Calculated properties

At the G0W0@r2SCAN, before the exciton level, wolframite-type InTaO4 shows a one-shot GW bandgap before subtracting the exciton binding energy of 5.71 eV.